DFT results

crystal & symmetry & case & method & remark & DOS within ~0.2 eV of E_F [states/eV per atom] \\
\hline
Sc3RhGaAl2Sn2 & - & (010)-oriented slab, ~12 Å slab cut parallel to {10-10} of the hexagonal parent structure, with Zr occupying the outermost Sc sites & r²SCAN & - & 0.248 \\
La2PtGa & P21/m & (100) surface, 17.1 Å film & HSE06 & - & 0.699 \\
(11-20) rhombohedral V2CGe surface & R3m & 4.4 Å slab & r²SCAN & - & 0.595 \\
Pd2Te3 & R-3m & (11-20) surface, 6.0 Å film & optB88-vdW & - & 0.605 \\
(1 1 0) full-Heusler NbNi2Ga surface & - & 6.3 Å slab & MS1 & - & 0.852 \\
(11-20) trigonal SrLaZn2Si2 surface & P-3m1 & 10.5 Å slab & HISS & - & 0.397 \\
(11-20) trigonal HfZr3Sb2P2 surface & P3m1 & 5.7 Å slab & AM05 & - & 0.303 \\
(1 1 0) tetragonal HfPd2Cu surface & P4/mmm & 4.7 Å slab & HSE06 & doubtful & 0.383 \\